Calculations on the transition state of the gas-phase abstraction Ni(dmap)2 + H → Ni(CH3N(CH3)CH2CH(CH2)O)(dmap) + H2 (doublet path; dmap: 1-dimethylamino-2-propoxide) with ωB97X-D3(BJ) (remark: spin-contaminated) yield a C-H distance (breaking bond) of 1.41 Å, a C-H Mayer bond order (breaking bond) of 0.42, a H-H distance (forming bond) of 0.92 Å and a H-H Mayer bond order (forming bond) of 0.56.

With ωB97X-D3(BJ), we obtain for the transition state of the gas-phase abstraction Ru(CH2CHCHCH2)(PhEt) + H → Ru(cyclo[C(CH2CH2)CHCHCHCHCH])(CH2CHCHCH2) + H2 (doublet path; PhEt: ethylbenzene) a C-H distance (breaking bond) of 1.39 Å, a C-H Mayer bond order (breaking bond) of 0.44, a H-H distance (forming bond) of 0.93 Å and a H-H Mayer bond order (forming bond) of 0.55.

With ωB97X-D3(BJ), we obtain for the formation of Zn(C2H4)(C2H5) and HCl from Zn(C2H5)2 and a free Cl atom via gas-phase abstraction a C-H distance (reacting bond in the first reactant) of 1.10 Å, a C-H Mayer bond order (reacting bond in the first reactant) of 0.98, a Hirshfeld charge on the Zn in the first reactant of 0.48 e and a Hirshfeld charge on the C at the reaction site in the first reactant of -0.14 e.

With ωB97X-D3(BJ), we obtain for the transition state of the gas-phase abstraction Al(C2H5)3 + CH3 → Al(CH3CH)(C2H5)2 + CH4 (doublet path) a C-H distance (breaking bond) of 1.28 Å, a C-H Mayer bond order (breaking bond) of 0.56, a C-H distance (forming bond) of 1.46 Å and a C-H Mayer bond order (forming bond) of 0.45.

Calculations on TS(RhCl(PF3) + CH4 → RhH(CH3)Cl(PF3), gas-phase oxidative addition) (along the triplet reaction path) with ωB97X-D3(BJ) yield a C-H distance (breaking bond) of 1.85 Å, a C-H Mayer bond order (breaking bond) of 0.20, a Rh-C distance (forming bond) of 2.10 Å, a Rh-C Mayer bond order (forming bond) of 0.83, a Rh-H distance (forming bond) of 1.56 Å and a Rh-H Mayer bond order (forming bond) of 0.72.

Calculations on gaseous HCHO with PBE0-D3(BJ) yield a C-H distance of 1.11 Å and a C-O distance of 1.20 Å.

Calculations on the transition state of the gas-phase abstraction Ti(N(CH3)2)3Cp + H → Ti(CH3NCH2)(N(CH3)2)2Cp + H2 (doublet path) with ωB97X-D3(BJ) yield a C-H distance (breaking bond) of 1.21 Å, a C-H Mayer bond order (breaking bond) of 0.71, a H-H distance (forming bond) of 1.19 Å and a H-H Mayer bond order (forming bond) of 0.23.

With ωB97X-D3(BJ), we obtain for the gas-phase abstraction Pt(CH3)2(cod) + H → Pt(cyclo[CH2CH2CHCHCH2CHCHCH])(CH3)2 + H2 (cod: 1,5-cyclooctadiene) a C-H distance (reacting bond in the first reactant) of 1.11 Å, a C-H Mayer bond order (reacting bond in the first reactant) of 0.94, a Hirshfeld charge on the Pt in the first reactant of 0.36 e and a Hirshfeld charge on the C at the reaction site in the first reactant of -0.07 e.

Calculations on the reactant complex of the gas-phase abstraction Ni(acac)2 + Cl → Ni(CH3C(O)CHC(CH2)O)(acac) + HCl (quartet; acac: acetylacetonate) with ωB97X-V yield a C-H distance (bond that the reaction breaks) of 1.10 Å, a C-H Mayer bond order (bond that the reaction breaks) of 0.95, a Cl-H distance (bond that the reaction forms) of 3.82 Å and a Cl-H Mayer bond order (bond that the reaction forms) of 0.00.

With ωB97X-D3(BJ), we obtain for the transition state of the gas-phase abstraction Ir(acac)(CO)2 + NH2 → Ir(CH3C(O)CHC(CH2)O)(CO)2 + NH3 (doublet path; acac: acetylacetonate) a C-H distance (breaking bond) of 1.29 Å, a C-H Mayer bond order (breaking bond) of 0.58, a N-H distance (forming bond) of 1.31 Å and a N-H Mayer bond order (forming bond) of 0.48.

Calculations on gaseous SiI(CH3)3 with PBE0-D3(BJ) yield a C-H distance of 1.09 Å, a Si-C distance of 1.86 Å and a Si-I distance of 2.48 Å.

With ωB97X-D3(BJ), we obtain for the reactant complex of the gas-phase abstraction Nb((CH3)3CN)(N(CH3)2)3 + H → Nb((CH3)3CN)(CH3NCH2)(N(CH3)2)2 + H2 (doublet state) a C-H distance (bond that the reaction breaks) of 1.10 Å, a C-H Mayer bond order (bond that the reaction breaks) of 0.94, a H-H distance (bond that the reaction forms) of 2.80 Å and a H-H Mayer bond order (bond that the reaction forms) of 0.00.

With ωB97X-D3(BJ), we obtain for gaseous CH⁻ (triplet, anion of: methylidyne) a C-H distance of 1.139 Å.

With ωB97X-D3(BJ), we obtain for gaseous CH3F (name: fluoromethane) a C-H distance (center to ligand) of 1.093 Å, a C-F distance of 1.386 Å, a F-C-H angle of 109 degrees and a H-C-H angle of 110 degrees.

With ωB97X-D3(BJ), we obtain for the homogeneous gas reaction In(CH3)3 + CH3 → In(CH2)(CH3)2 + CH4 (abstraction route) a C-H distance (reacting bond in the first reactant) of 1.10 Å, a C-H Mayer bond order (reacting bond in the first reactant) of 0.95, a Hirshfeld charge on the In in the first reactant of 0.60 e and a Hirshfeld charge on the C at the reaction site in the first reactant of -0.31 e.

With PBE0-D3(BJ), we obtain for gaseous CH2Cl2 a C-H distance (centre to ligand) of 1.085 Å, a C-Cl distance (centre to ligand) of 1.763 Å, an intrinsic atomic orbital charge on the central C of -0.32 e and a Bader charge on the central C of 0.28 e.

With ωB97X-D3(BJ), we obtain for the reactant complex of the gas-phase oxidative addition Rh(C2H4)Cp + CH4 → RhH(C2H4)(CH3)Cp (in the singlet electronic state) a C-H distance (bond that the reaction breaks) of 1.13 Å, a C-H Mayer bond order (bond that the reaction breaks) of 0.85, a Rh-C distance (bond that the reaction forms) of 2.53 Å, a Rh-C Mayer bond order (bond that the reaction forms) of 0.21, a Rh-H distance (bond that the reaction forms) of 1.90 Å and a Rh-H Mayer bond order (bond that the reaction forms) of 0.16.

Calculations on gaseous CHI2⁻ (singlet, anion of: diiodomethyl radical) with ωB97X-D3(BJ) yield a C-H distance of 1.103 Å, a C-I distance (center to ligand) of 2.219 Å, a H-C-I angle of 97 degrees and a I-C-I angle of 106 degrees.

With ωB97X-D3(BJ), we obtain for the pre-reaction complex for the gas-phase abstraction reaction In(CH3)3 + CH3 → In(CH2)(CH3)2 + CH4 (doublet state) a C-H distance (bond that the reaction breaks) of 1.10 Å, a C-H Mayer bond order (bond that the reaction breaks) of 0.95, a C-H distance (bond that the reaction forms) of 3.58 Å and a C-H Mayer bond order (bond that the reaction forms) of 0.00.

Calculations on the reactant complex of the gas-phase abstraction Ti(N(CH3)2)4 + OH → Ti(CH3NCH2)(N(CH3)2)3 + H2O (doublet) with ωB97X-D3(BJ) yield a C-H distance (bond that the reaction breaks) of 1.10 Å, a C-H Mayer bond order (bond that the reaction breaks) of 0.94, a O-H distance (bond that the reaction forms) of 2.33 Å and a O-H Mayer bond order (bond that the reaction forms) of 0.00.

Calculations on the transition state for the gas-phase abstraction reaction In(CH3)3 + CH3 → In(CH2)(CH3)2 + CH4 (reaction path with 2S+1 = 2) with ωB97X-D3(BJ) yield a C-H distance (breaking bond) of 1.30 Å, a C-H Mayer bond order (breaking bond) of 0.56, a C-H distance (forming bond) of 1.40 Å and a C-H Mayer bond order (forming bond) of 0.49.

With PBE0-D3(BJ), we obtain for gaseous BH2OC(CF3)(CHC(CF3)(O)) a C-H distance of 1.08 Å and a C-F distance of 1.33 Å.

With ωB97X-D3(BJ), we obtain for gaseous CH2F2 (name: difluoromethane) a C-H distance (center to ligand) of 1.093 Å, a C-F distance (center to ligand) of 1.360 Å, a F-C-F angle of 109 degrees, a F-C-H angle of 109 degrees and a H-C-H angle of 113 degrees.

With ωB97X-D3(BJ), we obtain for the gas-phase reaction CH3CH2OH + Si(O)(OSiH3)3 → CH3CHOH + Si(OH)(OSiH3)3 (second reactant: a molecular model of a non-bridging oxygen, which is an Si-O radical; surface modeled: silica) a C-H distance (reacting bond in the first reactant) of 1.11 Å, a C-H Mayer bond order (reacting bond in the first reactant) of 0.96 and a Hirshfeld charge on the C at the reaction site in the first reactant of -0.01 e.

With ωB97X-D3(BJ), we obtain for the gas-phase abstraction Ir(MeCp)(cod) + CH3 → Ir(cyclo[C(CH2)CHCHCHCH])(cod) + CH4 (cod: 1,5-cyclooctadiene) a C-H distance (reacting bond in the first reactant) of 1.10 Å, a C-H Mayer bond order (reacting bond in the first reactant) of 0.96, a Hirshfeld charge on the Ir in the first reactant of 0.19 e and a Hirshfeld charge on the C at the reaction site in the first reactant of -0.11 e.

Calculations on the transition state of the gas-phase abstraction Ir(MeCp)(cod) + CH3 → Ir(cyclo[C(CH2)CHCHCHCH])(cod) + CH4 (doublet path; cod: 1,5-cyclooctadiene) with ωB97X-D3(BJ) yield a C-H distance (breaking bond) of 1.30 Å, a C-H Mayer bond order (breaking bond) of 0.55, a C-H distance (forming bond) of 1.39 Å and a C-H Mayer bond order (forming bond) of 0.50.

With ωB97X-D3(BJ), we obtain for gaseous CHF3 (name: trifluoromethane) a C-H distance of 1.092 Å, a C-F distance (center to ligand) of 1.338 Å, a F-C-F angle of 108 degrees and a F-C-H angle of 110 degrees.

With PBE0-D3(BJ), we obtain for gaseous CH2CCCCH2 a C-H distance of 1.08 Å, a shortest C-C distance of 1.270 Å and a longest C-C distance of 1.31 Å.

Calculations on the transition state of the gas-phase oxidative addition Ru(C2H5)Cp(CO) + CH4 → RuH(C2H5)(CH3)Cp(CO) (elementary reaction 1 of 2 in the spin-singlet route) with ωB97X-D3(BJ) yield a C-H distance (bond that the reaction breaks) of 1.10 Å, a C-H Mayer bond order (bond that the reaction breaks) of 0.97, a Ru-C distance (bond that the reaction forms) of 3.45 Å, a Ru-C Mayer bond order (bond that the reaction forms) of 0.05, a Ru-H distance (bond that the reaction forms) of 2.47 Å and a Ru-H Mayer bond order (bond that the reaction forms) of 0.05.

With ωB97X-D3(BJ), we obtain for the transition state of the gas-phase abstraction Ir(MeCp)(chd) + H → Ir(cyclo[CH2CHCHCHCHCH])(MeCp) + H2 (doublet path; chd: 1,3-cyclohexadiene) a C-H distance (breaking bond) of 1.30 Å, a C-H Mayer bond order (breaking bond) of 0.52, a H-H distance (forming bond) of 0.98 Å and a H-H Mayer bond order (forming bond) of 0.44.

Calculations on the transition state of the gas-phase abstraction SiH(CH3)3 + H → SiH(CH2)(CH3)2 + H2 (doublet path) with ωB97X-D3(BJ) yield a C-H distance (breaking bond) of 1.38 Å, a C-H Mayer bond order (breaking bond) of 0.44, a H-H distance (forming bond) of 0.94 Å and a H-H Mayer bond order (forming bond) of 0.52.

With ωB97X-D3(BJ), we obtain for the transition state of the gas-phase abstraction Ir(acac)(cod) + OH → Ir(CH3C(O)CHC(CH2)O)(cod) + H2O (doublet path; acac: acetylacetonate, cod: 1,5-cyclooctadiene) a C-H distance (breaking bond) of 1.49 Å, a C-H Mayer bond order (breaking bond) of 0.45, a O-H distance (forming bond) of 1.21 Å and a O-H Mayer bond order (forming bond) of 0.48.